We ran transition-state theory on r²SCAN+rVV10 on the etch step (*Ge)2(*GeBr)GeBr + H2O(g) → (*Ge)2GeBr(OH) + *GeHBr (H2O breaking the Ge-Ge dimer bond) on Ge(100)-(2×1), with one Br on each dimer atom (1.28 nm² cell) (remark: this method missed its lab check on barriers) and found that its log10 of the rate of crossing the barrier in s⁻¹ (from the gas at 1 Torr, per free site, 25 °C) is -18.4, its log10 of the rate of crossing the barrier in s⁻¹ (from the gas at 1 Torr, per free site, 250 °C) is -9.7, its log10 of the rate of crossing the barrier in s⁻¹ (from the gas at 1 Torr, per free site, 600 °C) is -4.9, its log10 of the rate constant of crossing the barrier in s⁻¹ (from the adsorbed state, 25 °C) is -15.9, its log10 of the rate constant of crossing the barrier in s⁻¹ (from the adsorbed state, 250 °C) is -3.9 and its log10 of the rate constant of crossing the barrier in s⁻¹ (from the adsorbed state, 600 °C) is 2.5.
We ran r²SCAN on a Ga atom (bonded to 4 O at 1.82 to 1.90 Å) in amorphous Ga-Zn mixed oxide with a molar Ga-to-Zn ratio of 5:1 (non-defective cell, melt-quench realization 8) (remark: such values missed their lab check; a learned potential made the glass) and found that its quadrupole coupling C_Q of ⁷¹Ga is 8.7 MHz and its field-gradient asymmetry η is 0.55.
We ran PBEsol on r²SCAN geometries on Be diffusing interstitially in AlCTa2 [P63/mmc, no. 194] (remark: not checked against measurements) and found that its migration barrier (within the (001) plane) is 1.11 eV, its upper bound on the migration barrier (in all three dimensions) is 4.98 eV and its solution energy at the highest saddle (against bulk Be) is 1.96 eV.
We ran binary-encounter-Bethe (BEB) theory on G0W0 levels//ωB97X-D3(BJ) on gaseous Mn(OH) (name: hydroxomanganese) (remark: not checked against measurements) and found that its peak total electron-impact ionization cross section is 6.31 Å² and its electron energy at the peak of the ionization cross section is 83 eV.